With DFT (r2SCAN), we obtain for a gallium atom occupying an antimony lattice site (Ga_{Sb}) in ZrPd₂Sb (P6₃/mmc, no. 194) (1/8 substitution) a cell parameter a of 4.432 Å, a unit-cell edge length c of 8.696 Å, a doped-site bond distance d_avg, averaged over the 6 nearest neighbours of 2.568 Å and a relative variation of the volume per atom of -1.057 %.